We ran r2SCAN ΔSCF on r2SCAN+rVV10 geometries on a surface Ru atom (bonded to H and 9 Ru, and to Se of the adsorbate; 0.1 Å above the adsorbate-free surface's top heavy atom; one of 2 alike) beside reacted H2Se (split into Se (on Ru) and 2 × H (on Ru)) on clean Ru(0001) (coverage 0.99 per nm²) (remark: its lab check passed, but had no case like this; other products may be lower) and found that its Ru 3d5/2 core-electron binding energy (CEBE) from EF on a scale anchored to one measured line is 279.76 eV, its Ru 3d5/2 BE shift from the substrate signal is -0.23 eV, its initial-state contribution to the Ru 3d5/2 core-level shift relative to the substrate peak is -0.20 eV and its final-state (screening) contribution to the Ru 3d5/2 binding energy shift from the substrate line is -0.03 eV.